Calculated properties

At the vdW-DF-cx level, Na$_3$Li$_2$InO$_4$ (space group #5) (remark: doubtful: the cell and its end members may not have kept one structure) shows an excess enthalpy over a mechanical mixture of C2/m Li$_5$InO$_4$ and C2/m Na$_5$InO$_4$ of 59.10 meV per atom.